Computed values

Formula, Space group, Method, Remark, Atomic volume [Å^3/atom]
GeMn4Ru, "Cmmm, #65", hybrid DFT (HSE06), doubtful, 15.8